HSE gives ScGeSbTe4 [R3m] (+3% biaxial strain in the (0001) plane, other dimensions held) a computed band gap of 0.5 eV. HSE predicts that RbCdIrBr6 [P312] has a computed band gap of 3.4 eV. DD-RSH-CAM predicts that Cs2MgI3Cl [Immm] has a computed band gap of 5.5 eV. In the lab, GeTe (R3m) at ambient pressure shows an optical gap of 0.8 eV (crystalline, approximate absorption edge, probably Burstein-shifted above the true gap). PBE0 gives rhombohedral GeTe (at 0.5 GPa) a computed band gap of 1.3 eV. When unstrained InSbSe3 (α, orthorhombic) is measured, the band gap is 1.1 eV. evGW@r²SCAN gives InSbSe3 [Cmc21] (+1.5% uniaxial strain along [100]) a computed band gap of 0.6 eV. LAK gives MoSiC2 [Pmn21] a computed band gap of 0.0 eV. HSE gives LaTaSi [P4/nmm] (on the lattice of LaZrSi) a computed band gap of 0.0 eV. GGA-PBEsol predicts that Cd3Sn3Se2Te4 [C2/m] (on the lattice of Pb3Sn3Se2Te4) has a computed band gap of 0.0 eV.